First-principles data

Calculations on O interstitial at the asymmetric 77° (9 -5 -4 -3)/(-3 8 -5 -7) grain boundary in hcp Ru (116 sites prescreened with a machine-learned potential, this one at rank 35 from the most stable, 1.09 solute atoms per square nanometre) with r²SCAN (remark: the solute changed the boundary's structure; it moved off that site as it relaxed) yield a nearest-neighbor O-Ru distance (shortest) of 1.98 Å, a q_Bader(O solute) of -0.95 e and a volume of the Voronoi polyhedron around the O solute of 11.3 Å³.